Compound; Symmetry; Theory; Remark; Net moment [μB/atom]
La327; #63; HSE06; the magnetic order is undecided; 0.00
ScCr2Zn; #5; r²SCAN; -; 0.00